When the recoil ejection of O from the surface of clean (0001) face of α-Al2O3 (kick 50° from the outward normal at a random open azimuth to the O atom with 3 O-Al bonds to the surface, 0.14 Å below the highest atom, 1.37 nm² cell at 0 K, single trajectory after a 15.08 eV recoil) is calculated with r²SCAN molecular dynamics, the O restoring force (t = 6.21 fs) is 1.17 eV/Å, the O restoring force (t = 12.51 fs) is 2.23 eV/Å, the O restoring force (t = 19.26 fs) is 0.32 eV/Å, the O restoring force (t = 26.87 fs) is 1.03 eV/Å, the O restoring force (t = 35.14 fs) is 1.08 eV/Å and the O restoring force (t = 42.84 fs) is 0.84 eV/Å.
When the recoil ejection of O from the surface of fluorinated anatase TiO2(001), with 4.7 terminal F per nm² (outward normal impulse on the oxygen atom, bound to the surface via 3 titanium neighbors and recessed 1.90 Å from the highest atom, recoil energy 13.44 eV, one trajectory in a 1.28 nm² cell at 0 K) is calculated with r²SCAN molecular dynamics, the O restoring force (t = 4.3 fs) is 3.64 eV/Å, the O restoring force (t = 8.93 fs) is 5.82 eV/Å, the O restoring force (t = 13.35 fs) is 6.54 eV/Å, the O restoring force (t = 19.82 fs) is 3.25 eV/Å, the O restoring force (t = 27.53 fs) is 2.72 eV/Å and the O restoring force (t = 36.82 fs) is 1.94 eV/Å.
We ran r²SCAN molecular dynamics on the recoil ejection of O from the surface of fluorinated bixbyite Y2O3(111), with 9.3 F per nm² (outward normal impulse on the oxygen atom, bound to the surface via 3 yttrium neighbors and recessed 0.35 Å from the highest atom, recoil energy 10.97 eV, one trajectory in a 1.94 nm² cell at 0 K) and found that its O restoring force (t = 50.41 fs) is 0.55 eV/Å and its O restoring force (t = 62.06 fs) is 0.37 eV/Å.
We ran r²SCAN molecular dynamics on the recoil ejection of O from the surface of Si0.5Ge0.5(100) (2×1), H-capped on every dimer atom, with 6.5 nm⁻² of extra O added (outward normal impulse on the oxygen atom, bound to the surface via 2 silicon neighbors and recessed 1.21 Å from the highest atom, recoil energy 12.02 eV, one trajectory in a 1.22 nm² cell at 0 K) and found that its O restoring force (t = 71.88 fs) is 0.25 eV/Å and its O restoring force (t = 99.82 fs) is 0.11 eV/Å.
When the recoil ejection of O from the surface of monoclinic-phase ZrO2(-111) without adsorbates (PKA: outermost O, 2 O-Zr bonds to the surface, recoil energy 16.78 eV at polar angle 50° from the outward normal, random unblocked azimuth, 1.33 nm² cell, 0 K, single MD trajectory) is calculated with r²SCAN molecular dynamics, the O restoring force (t = 5.82 fs) is 1.35 eV/Å, the O restoring force (t = 12.09 fs) is 4.44 eV/Å, the O restoring force (t = 18.98 fs) is 3.08 eV/Å, the O restoring force (t = 28.28 fs) is 1.89 eV/Å, the O restoring force (t = 40.44 fs) is 0.73 eV/Å and the O restoring force (t = 54.45 fs) is 0.26 eV/Å.